Simulation summary

With MACE-MPA-0 (machine-learned potential), we obtain for In3PSb2 in Cmmm (remark: doubtful: the cell's symmetry or starting geometry may have kept it from a lower structure) a highest Γ-point phonon frequency of the simulation cell of 189.4 cm^-1 and a ΔE vs. I4/mmm order of 20.98 meV/atom.